At the DFT (PBE) level, the (100) Sr2CuO2Br2 surface in I4/mmm, No. 139 (10.0-Å-thick slab) (remark: doubtful) shows a density of states within about 0.2 eV of the Fermi level of 0.148 states/eV per atom.

At the vdW-DF-C09 level, Pb substituting for In in InAl3C3 in P-6m2 (1 in 4) shows a density of states within about 0.4 eV of the Fermi level of 0.279 states/eV per atom.

According to HSE06@PBE, HgMg4Te5 in I-4, No. 82 has a calculated smallest direct gap of 2.421 eV.

According to DFT-LDA, the (010) Mn3S2Se surface in Immm, No. 71 (9.8-Å-thick slab) (remark: doubtful) has a density of states within about 0.2 eV of the Fermi level of 0.727 states/eV per atom.

According to r2SCAN+D3(BJ), the (100) Sc4O3Se2S surface in C2, No. 5 (13.2-Å-thick slab) (remark: doubtful: the cells may differ in a second way, such as a distortion that only some of them made, so their differences needn't come from the stated change) has an electron affinity of 3.84 eV.

At the r2SCAN meta-GGA level, Sc2InN3 in Immm, No. 71 shows a mean distance from In to its 6 nearest neighbours of 2.319 Å.

At the PBE+D3(BJ) level, a sheet of BiSbSTe2 in R3m (1 layer) (remark: doubtful) shows an electron affinity of 4.83 eV.

According to AM05, substitutional Bi on the Zn site (BiZn) (site 5 of 7) in Zn7S4Se2Te in R3m, No. 160 (on 1 of 21 sublattice sites) (remark: doubtful: it includes the strain energy of another functional's geometry) has a substitution energy of 2.42 eV.

At the r2SCAN meta-GGA level, K3SbO4 in P2/c, No. 13 shows a calculated band gap of 2.57 eV.

At the r2SCAN+D3(BJ) level, a freestanding sheet of beta-plumbous oxide in Pbcm, No. 57 (2 layers thick) shows an electron affinity of 2.13 eV.

According to r2SCAN meta-GGA, the (100) rutile tin(IV) oxide surface in P42/mnm, No. 136 (11.9-Å-thick slab) (remark: doubtful: it includes the strain energy of another functional's geometry) has a surface energy of 1.52 J/m2.

At the PBE+D3(BJ) level, W2Se3S in Cm, No. 8 shows a highest zone-centre vibration of the computed cell of 390.6 cm⁻¹ and an energy of mixing from WS2 and WSe2 in the R3m structure of 2.763 meV/atom.

At the DFT (PBEsol) level, the (110) TiNbGe4 surface in F222, No. 22 (4.3-Å-thick slab) shows a work function of 4.50 eV.

At the DFT (PBE) level, a neutral O interstitial in SnGe in R-3m (28-atom cell) shows a density of states within about 0.4 eV of the Fermi level of 0.070 states/eV per atom.

At the SCAN level, a neutral vacancy on the N sublattice (VN) (site 3 of 3) in Sc3InN4 in Pmmm, No. 47 (32 atoms per supercell) shows a calculated widest gap near the Fermi level of 0.687 eV and a calculated gap between filled and empty levels of 0.000 eV.

At the DFT (PBE) level, the (110) cubic aluminium nitride surface in F-43m, No. 216 (10.8-Å-thick slab) (remark: doubtful: it includes the strain energy of another functional's geometry) shows a surface energy of 2.39 J/m2.

According to r2SCAN meta-GGA, a sheet of 2H-TaS2 in P63/mmc (4 layers) has a density of states within about 0.2 eV of the Fermi level of 0.714 states/eV per atom.

According to HSE06 hybrid DFT, the (11-20) H2Cd2O2BrCl surface in P3m1, No. 156 (3.7-Å-thick slab) has an electron affinity of 3.54 eV.

According to DFT (PBEsol), the (110) 3C-carborundum surface in F-43m, No. 216 (6.2-Å-thick slab passivated with hydrogen) has an electron affinity of 2.82 eV.

According to DFT (PBE), a neutral As antisite on the Ga site (AsGa) in ZB gallium monoarsenide (54 atoms per supercell) (remark: doubtful) has a net spin moment of the cell of 0.250 μB and a largest spin moment on one atom of 0.023 μB.

According to r2SCAN meta-GGA, substitutional Ga on the Ge site (GaGe) in GST-124 in R-3m, No. 166 (on 1 of 4 sublattice sites) has a lattice constant a of 4.301 Å, a lattice constant c of 39.00 Å, a mean distance from the doped site to its 6 nearest neighbours of 2.922 Å and a change in volume per atom of -0.356 %.

At the optB86b-vdW level, the (11-20) WSiC2 surface in P3m1, No. 156 (6.2-Å-thick slab) shows an ionization potential of 4.78 eV.

At the DFT-LDA level, a freestanding sheet of BiSbSe2Te in R3m, No. 160 (1-layer slab) (remark: doubtful) shows an ionization potential of 5.37 eV.

At the DFT (PBE) level, the (11-20) In2CN surface in R-3m, No. 166 (6.7-Å-thick slab) shows a calculated band gap of 0.00 eV.